At the PBE level, CoRh (space group P-6m2, no. 187) (+2% biaxial strain parallel to (0001), zero out-of-plane strain) shows a density of states N(E) averaged over approximately EF ± 0.2 eV of 1.035 states/eV per atom, an average Fermi velocity of 3.696 10⁵ m/s, a spin polarisation near the Fermi level of -34.76 %, a maximum local spin moment of 2.067 μB, an energy difference ΔE with respect to the unstrained lattice of 14.42 meV per atom and an avg. in-plane stress (+ = tension) of 9.313 GPa.
According to BLYP, Pt (space group Fm-3m) has a density of states N(E) averaged over approximately EF ± 0.2 eV of 2.064 states/eV per atom, an average Fermi velocity of 3.646 10⁵ m/s, a modulus of rigidity (Hill average) of 31.86 GPa, a Young's modulus (Voigt–Reuss–Hill average) of 90.62 GPa, a C11 of 222.6 GPa and a C12 of 179.8 GPa. As measured, Pt (Fm-3m) has a shear modulus of 64 GPa (approximate, sample dependent), a Young's modulus of 166 GPa (fcc), a C11 of 347 GPa (fcc) and a C12 of 251 GPa (fcc).
According to PBEsol, HfSi4TiZr2 (space group Pmm2, no. 25) has a density of states N(E) averaged over approximately EF ± 0.2 eV of 0.421 states/eV per atom.
According to PBE, Al4NiPt3 (space group R3, no. 146) (ε_biax = +0.5% in the (0001) plane) has a density of states N(E) averaged over approximately EF ± 0.2 eV of 0.194 states/eV per atom.
At the PBE level, B1 cadmium oxide (remark: doubtful) shows a density of states N(E) averaged over approximately EF ± 0.2 eV of 0.045 states/eV per atom, a modulus of rigidity (Hill average) of 45.00 GPa, a Young's modulus (Voigt–Reuss–Hill average) of 120.7 GPa, a C11 of 183.8 GPa, a C12 of 98.17 GPa and a Hill-averaged Poisson ratio of 0.341.
At the PBE level, W2MoN3 (space group P-6m2) (+1% biaxial strain in the (0001) plane) shows a density of states N(E) averaged over approximately EF ± 0.2 eV of 0.541 states/eV per atom, an energy difference ΔE with respect to the unstrained lattice of 4.268 meV per atom and an avg. in-plane stress (+ = tension) of 6.144 GPa.
According to PBEsol, Pt3NiGe2Si2 (space group Pm) (-3% biaxial strain in the (001) plane) has a density of states N(E) averaged over approximately EF ± 0.2 eV of 0.308 states/eV per atom, an energy difference ΔE with respect to the unstrained lattice of 24.44 meV per atom and an avg. in-plane stress (+ = tension) of -8.640 GPa.
At the rSCAN level, Hf2IrNi (space group P4/mmm, no. 123) shows a density of states N(E) averaged over approximately EF ± 0.2 eV of 0.754 states/eV per atom and an average Fermi velocity of 3.829 10⁵ m/s.
At the PW91 level, HfSi6Ta2 (space group C222, no. 21) shows a density of states N(E) averaged over approximately EF ± 0.2 eV of 0.210 states/eV per atom.
At the PBEsol level, NaCl-type thulium arsenide shows a density of states N(E) averaged over approximately EF ± 0.2 eV of 4.553 states/eV per atom, an average Fermi velocity of 0.834 10⁵ m/s, a spin polarisation near the Fermi level of -88.93 % and a maximum local spin moment of 1.511 μB.
At the LAK level, Ge2Ni2Th (space group I4/mmm, no. 139) (ε_biax = -0.75% in the (001) plane) shows a density of states N(E) averaged over approximately EF ± 0.2 eV of 0.552 states/eV per atom.
According to r²SCAN, Co2RuSi6 (space group P-3m1, no. 164) has a density of states N(E) averaged over approximately EF ± 0.2 eV of 0.319 states/eV per atom.